First-principles data

With r2SCAN+SOC, we obtain for Ga_Al (site 1 of 2) in D022 vanadium trialuminide (space group No. 139) (sublattice concentration 1/27) a substitution energy of 0.12 eV.
With GGA-PBEsol, we obtain for F_O in LaCuO3 (space group No. 167) (sublattice concentration 1/24) (remark: doubtful) a substitution energy of -1.55 eV.
With r2SCAN+rVV10, we obtain for Cd_Ga (next to 2 Ga and 1 Zn) in Y3Zn2Ga4 (space group No. 12) (sublattice concentration 1/12) a substitution energy of 0.84 eV.
With r2SCAN+D3(BJ)-ATM, we obtain for Zn substituting for Al (site 7 of 8) in Al8PAs3Sb4 (space group Pm) (1 in 16) (remark: doubtful) a substitution energy of 0.62 eV.
Calculations on H substituting for F in ScF3 (space group Pm-3m) (1 in 24) with GGA-PBEsol yield a substitution energy of 5.10 eV.
Calculations on As_N (next to 3 Ta and 2 Y) in YTa2N4 (space group No. 63) (sublattice concentration 1/24) with HSE06 yield a substitution energy of 4.91 eV.
With GGA-PBEsol, we obtain for C_N (site 4 of 5) in ordered Sc0.6Ga0.2Al0.2N (space group No. 160) (sublattice concentration 1/20) a substitution energy of 3.77 eV.
With r²SCAN, we obtain for Bi substituting for Mo in 3R-MoS2 (space group R3m) (1 in 12) (remark: doubtful: it includes the strain energy of another functional's geometry) a substitution energy of 5.95 eV.
With r²SCAN, we obtain for Cd substituting for In in InGaAl2O6 (space group R-3) (1 in 4) a substitution energy of 3.25 eV.
With LDA, we obtain for Cu_Hf (6-fold site) in Hf3Si2 (space group No. 127) (sublattice concentration 1/18) (remark: doubtful: it includes the strain energy of another functional's geometry) a substitution energy of 3.01 eV.
With r²SCAN, we obtain for Al_Ga in MnRh2Ga (space group No. 123) (sublattice concentration 1/8) a substitution energy of -0.71 eV.
With r2SCAN+D3(BJ), we obtain for Zn_Cd in Ag2CdSnSe4 (space group No. 6) (sublattice concentration 1/4) (remark: doubtful: it includes the strain energy of another functional's geometry) a substitution energy of -0.29 eV.
With LDA, we obtain for Ge_Ga (site 1 of 2) in ordered Ga0.25Al0.75As (space group No. 8) (sublattice concentration 1/4) (remark: doubtful: it includes the strain energy of another functional's geometry) a substitution energy of 1.35 eV.
With r2SCAN+D3(BJ), we obtain for Se_S (site 3 of 6) in HfTaSnS6 (space group No. 156) (sublattice concentration 1/24) a substitution energy of 0.38 eV.
Calculations on Fe_Mn in Cs2MnSnTe4 (space group No. 2) (sublattice concentration 1/4) with r2SCAN+rVV10 (remark: doubtful: it includes the strain energy of another functional's geometry) yield a substitution energy of 1.37 eV.
Calculations on Sc substituting for Ca in CaGeO3 perovskite (space group Pnma) (1 in 8) with SevenNet-l3i5 (machine-learned potential) yield a substitution energy of -0.84 eV.
With r2SCAN+SOC, we obtain for La_Hf in Hf2Cr3Si (space group No. 194) (sublattice concentration 1/12) (remark: doubtful: it includes the strain energy of another functional's geometry) a substitution energy of 2.74 eV.
Calculations on Li_Cu in BaCu2Si (space group No. 166) (sublattice concentration 1/16) with HSE06 (remark: doubtful: it includes the strain energy of another functional's geometry) yield a substitution energy of -0.06 eV.
Calculations on Si_As (site 2 of 3) in SrPt4As6 (space group No. 15) (sublattice concentration 1/24) with N12 (remark: doubtful: it includes the strain energy of another functional's geometry) yield a substitution energy of 0.51 eV.
With GGA-PBEsol, we obtain for Pd substituting for Mo (6-fold site) in Mo3B2 (space group P4/mbm) (1 in 18) a substitution energy of 1.71 eV.
With r²SCAN, we obtain for S_N in Zr5Al3N (space group No. 193) (sublattice concentration 1/4) a substitution energy of 0.33 eV.
Calculations on Hg_In (site 1 of 4) in In4Al3PAs6 (space group No. 160) (sublattice concentration 1/12) with r²SCAN yield a substitution energy of 1.57 eV.
With r²SCAN, we obtain for N_B in tungsten hemiboride (space group No. 140) (sublattice concentration 1/8) a substitution energy of 3.00 eV.
With GGA-PBEsol, we obtain for a vanadium substitutional on Si in naquite (iron monosilicide) (sublattice concentration 1/16) (remark: doubtful) a substitution energy of 0.87 eV.